Simulation summary

| Crystal | Symmetry | Method | B_0 [GPa] |
|---|---|---|---|
| K2PtF6 | Fm-3m | vdW-DF2 | 28 |